Computed values

formula; system; theory; remark; E_act (adsorbed reactants → TS) [eV]; barrier height relative to the separated reactants [eV]; reverse barrier from the adsorbed products [eV]
OH-terminated SiO2(101) (α-cristobalite, single silanols, 4.9 OH nm⁻²); etch step (*O)3Si(CH3) + HF(g) + H2O(g) → (*O)3SiF + CH4(g) + H2O(g) (HF replacing CH3, with H2O as the proton's relay), in-plane cell area of 1.63 nm²; r2SCAN+rVV10; "this method missed its lab check on barriers; a higher saddle may lie on the way; a lower path may exist; other bonds change too"; 2.09; 0.67; 2.58